Computed values

PET-MAD-S 1.6 (machine-learned potential) gives dihafnium silicide [I4/mcm, tetragonal] (uniaxial [110] strain of +1%) a volume per atom of 18.7 Å^3/atom.